Simulation summary

At the r2SCAN meta-GGA level, Ca2IrGa3 (space group R-3m) shows a dNN(Ir–Ga) of 2.70 angstrom and a dNN(Ca–Ga) of 3.13 angstrom.
According to r²SCAN+rVV10, Bi2CaRb2Yb (space group P-4m2) has a n(Rb 4p) per atom summed over filled states of 6.0, a rubidium 4p band centre (filled states only, valence band top at zero) of -13.16 eV, a n(Yb 5d) per atom summed over filled states of 1.5, a n(Yb 4f) per atom summed over filled states of 13.9, an ytterbium 4f band centre (filled states only, valence band top at zero) of -0.03 eV and a n(Bi 6s) per atom summed over filled states of 1.7.
At the r2SCAN meta-GGA level, CoGaLiTa (space group F-43m) shows a distance to the convex hull of 45 meV/atom, a cohesive energy of the solid of 4.55 eV atom⁻¹, a theoretical density of 10.39 g/cm^3 and a ΔEf with SOC of -0.274 eV atom⁻¹.
At the r2SCAN meta-GGA level, Y3Ru3Ge2Si (space group P-62m) shows a ΔEf of -0.82 eV atom⁻¹.
At the r2SCAN meta-GGA level, In2Ir3Ti2 (space group R-3m) shows a density of states at the Fermi level of 0.36 per eV per atom.
At the r2SCAN meta-GGA level, Au6MgPd2 (space group P4_2/mnm) shows a n(Pd 4d) per atom summed over filled states of 9.5, a normalized first moment of the occupied Pd 4d projected density of states about EF of -2.35 eV, a n(Au 5d) per atom summed over filled states of 9.8 and a normalized first moment of the occupied Au 5d projected density of states about EF of -4.38 eV.
At the r2SCAN meta-GGA level, Co2Ir2Ru (space group P-3m1) shows an absorption cross section per unit volume of a small sphere in water from 400 to 700 nm of 7.5 μm²/μm³ and an absorption cross section per unit volume of a small sphere in water from 700 to 1350 nm of 2.1 μm²/μm³.
At the r2SCAN meta-GGA level, Cs2F12Hg3Rb (space group C2) shows a hole effective mass along [010] of 3.1 m_0, a hole effective mass at 28° from the c* axis of 5.0 m_0 and a hole effective mass mh* at 8° to the [10−1] axis of 36 m_0.
According to HSE06 hybrid DFT, AsGaSSi (space group P3m1) has a calculated E_gap of 1.78 eV.
At the r2SCAN meta-GGA level, AmIrO6Ra2 (space group Fm-3m) shows a dNN(Ir–O) of 2.00 angstrom, a dNN(Am–O) of 2.25 angstrom and a dNN(Ra–O) of 3.01 angstrom.
At the r2SCAN meta-GGA level, Al2Cu2Zr (space group P4/nmm) shows a Zr-4d N(EF) per eV per Zr atom of 1.24, a Cu-3d N(EF) per eV per Cu atom of 0.12 and an Al-3p N(EF) per eV per Al atom of 0.25.
According to HSE06 hybrid DFT, Cl5CsMgTl2 (space group Immm) has a calculated E_gap of 4.69 eV.